{"formula": "Co2B", "sg": "C2/m, No. 12", "xc": "r²SCAN", "average distance from the Co site to the atoms in its nearest-neighbour shell [Å]": 2.383}